DFT results

| Compound | Space group | Theory | Remark | Total magnetic moment per atom [μB/atom] |
|---|---|---|---|---|
| Tc3IrSi4 | R3 | r²SCAN | - | 0.00 |
| YAgSb2 | P4/nmm | r2SCAN+rVV10 | - | 0.00 |
| NaPtP | P-6m2 | PBEsol | - | 0.00 |
| BiZrSbS5 | Cm | r2SCAN+rVV10 | - | 0.00 |
| RbAu | Pnma | r²SCAN | - | 0.00 |
| Sr2Ag3Sb | P-6m2 | r²SCAN | - | 0.00 |
| Tb2AgZn | P4/mmm | r²SCAN | 4f moments left out | 0.00 |
| YZrNbH3 | P4/nmm | r²SCAN | - | 0.00 |
| PtRuO4 | Cmmm | r²SCAN | - | 0.00 |
| YNiGa4Ge2 | R-3m | r2SCAN+rVV10 | - | 0.00 |
| Na24BeTe7F12 | Amm2 | r²SCAN | - | 0.00 |
| FeTiS | F-43m | r²SCAN | - | 0.00 |
| ScRh3B2 | R-3m | r²SCAN | - | 0.00 |
| demicheleite-(Cl) (BiSCl) | Pnma | optB86b-vdW | - | 0.00 |
| Ac3AlN | Pm-3m | r²SCAN | - | 0.00 |
| CaCr2B6 | Immm | r²SCAN | - | 0.00 |